Simulation summary

r2SCAN gives an ordered alloy with Pt on 1 of 16 Cu sites in copper (space group Fm-3m) (Cu15Pt (charge state 0, space group Im-3m)) (remark: good to about 1 Å³) a volume difference from the pure host crystal per platinum atom of 4.6 Å^3.